Q: What does r²SCAN give for BaLa2Si2O8 (R-3)?
A: The magnetic moment per atom is 0.00 μB/atom.

Q: What does r2SCAN+U give for Cu2 O5 Sr3 (Immm, orthorhombic)?
A: The magnetic moment per atom is 0.00 μB/atom.

Task: estimate the r²SCAN result for O6 Se2 Si1 (P21/c, monoclinic).
Answer: magnetic moment per atom 0.00 μB/atom

Q: What does r2SCAN+rVV10 give for Mg1 S3 Zn2 (Imm2, orthorhombic)?
A: The magnetic moment per atom is 0.00 μB/atom.

Task: estimate the r²SCAN result for Al2 N1 Si1 Zr5 (Cc, monoclinic).
Answer: magnetic moment per atom 0.00 μB/atom

Q: What does r²SCAN give for Os1 Ru3 Sn2 Ta1 Y1 (R3m, rhombohedral)?
A: The magnetic moment per atom is 0.00 μB/atom.

Q: What does r²SCAN give for C6 Fe1 Mg5 O18 (P-3, trigonal)?
A: The magnetic moment per atom is 0.00 μB/atom.

Task: estimate the r2SCAN+U result for Mg4 Ni1 O5 (P-3m1, trigonal).
Answer: magnetic moment per atom 0.00 μB/atom

Q: What does r2SCAN+rVV10 give for As3 Nb4 Se1 (P-6m2, hexagonal)?
A: The magnetic moment per atom is 0.00 μB/atom.

Q: What does r2SCAN+rVV10 give for BiSbTe4 (Cm)?
A: The magnetic moment per atom is 0.00 μB/atom.

Task: estimate the r2SCAN+rVV10 result for Y5AsTe4 (I4/mmm).
Answer: magnetic moment per atom 0.00 μB/atom

Q: What does HSE06 give for HgW2Re4Se8 (P-1)?
A: The magnetic moment per atom is 0.00 μB/atom.

Task: estimate the r2SCAN+rVV10 result for Ba2 Nb1 O6 Ta1 (Fm-3m, cubic).
Answer: magnetic moment per atom 0.00 μB/atom

Q: What does r²SCAN give for Co1 Ti2 (Fd-3m, cubic)?
A: The magnetic moment per atom is 0.00 μB/atom.

Q: What does r²SCAN give for S2 Si1 Zn2 (P3m1, trigonal)?
A: The magnetic moment per atom is 0.00 μB/atom.

Q: What does r2SCAN+U give for monoclinic FePO4 (P21/c)?
A: The magnetic moment per atom is 0.00 μB/atom.

Task: estimate the r²SCAN result for NaSnCl3 (R3c).
Answer: magnetic moment per atom 0.00 μB/atom

Task: estimate the r2SCAN+U result for Be1 Mo2 O4 (Fd-3m, cubic).
Answer: magnetic moment per atom 0.86 μB/atom

Task: estimate the PBEsol result for SrCu2Al (P63/mmc).
Answer: magnetic moment per atom 0.00 μB/atom

Task: estimate the r²SCAN result for YVH6 (C2/m).
Answer: magnetic moment per atom 0.00 μB/atom

Task: estimate the r²SCAN result for Al4 B4 Mo1 W3 (Amm2, orthorhombic).
Answer: magnetic moment per atom 0.00 μB/atom

Task: estimate the r²SCAN result for Zn6Mn5Ge2SiN14 (P1).
Answer: magnetic moment per atom 0.00 μB/atom

Task: estimate the r2SCAN+rVV10 result for Hf1 O4 Zr1 (P-4m2, tetragonal).
Answer: magnetic moment per atom 0.00 μB/atom

Task: estimate the r²SCAN result for Bi1 C4 Li4 (P-3m1, trigonal).
Answer: magnetic moment per atom 0.00 μB/atom

Q: What does r²SCAN give for Na1 Si2 (P4132, cubic)?
A: The magnetic moment per atom is 0.00 μB/atom.

Task: estimate the r²SCAN result for Si1 Ta1 Tc1 (Ima2, orthorhombic).
Answer: magnetic moment per atom 0.00 μB/atom

Task: estimate the r²SCAN result for Ni2FeS3 (C2221).
Answer: magnetic moment per atom 0.00 μB/atom

Task: estimate the r²SCAN result for O12 Pb6 Te1 (R3, rhombohedral).
Answer: magnetic moment per atom 0.00 μB/atom

Q: What does r²SCAN give for O7 P2 V1 (P21/c, monoclinic) (remark: the magnetic order is undecided)?
A: The magnetic moment per atom is 0.10 μB/atom.

Task: estimate the PBEsol result for Ca2InN (Cmcm).
Answer: magnetic moment per atom 0.00 μB/atom

Task: estimate the r²SCAN result for Bi1 Ca4 La1 O12 Ta2 (R3, rhombohedral).
Answer: magnetic moment per atom 0.00 μB/atom

Task: estimate the r2SCANh result for Al5 As2 Bi1 Ga4 Sb6 (P1, triclinic).
Answer: magnetic moment per atom 0.00 μB/atom